Simulation summary

MS0 run on MoTa₃ [Fm3̄m, #225], neutral antisite Mo on the Ta sublattice (next to 4 Mo and 4 Ta), 32-atom cell finished: density of states within about 0.4 eV of the Fermi energy = 0.999 states/eV per atom
PBEsol run on AuCu3-type Pb₃U [Pm3̄m, #221], neutral vacant U site, 32-atom cell (remark: not the ground state) finished: mean outward relaxation of the nearest neighbours around the defect = -0.061 Å, largest host-atom relaxation distance = 0.061 Å
r²SCAN run on NiSi2 [Fm-3m], Ru substituting for Si, 1 in 16 finished: lattice parameter a = 5.387 Å, average bond length at the dopant site (4 nearest neighbors) = 2.457 Å, atomic volume change ΔΩ/Ω0 = -0.113 %
optB86b-vdW run on SnPb₇Se₈ [P1̄, #2] finished: calculated width of the largest electronic gap close to EF = 0.208 eV, calculated E_gap (HOMO-LUMO) = 0.208 eV
PBEsol run on BaSr3Ag4As2Sb2 [Cm] finished: V/N = 26.6 Å³ per atom
PBEsol run on TiMg₆O₈ [Fm3̄m, #225], neutral vacant O site (6-fold site), 30-atom cell finished: calculated width of the largest electronic gap close to EF = 1.711 eV, calculated E_gap (HOMO-LUMO) = 0.980 eV
HSE06+D3(BJ) run on WTa₃Se₈ [Cm, #8], freestanding sheet, 1 layer finished: calculated band-gap energy = 0.00 eV
LDA run on Ni₃PtCo₃Mn [Pmm2, #25], Pd atom occupying a Pt lattice site, 1 in 4 finished: density of states within about 0.4 eV of the Fermi energy = 1.528 states/eV per atom, spin polarisation in the vicinity of the Fermi level = -16.68 %, net spin magnetization integrated over the cell = 35.04 μB, maximum local spin moment = 2.495 μB